First-principles data

- LaNi4Zn8 (I4/mmm): DFT (r2SCAN) volume 14 Å³ per atom
- Ta2Ni3Ge (P63/mmc): DFT (r2SCAN) volume 13 Å³ per atom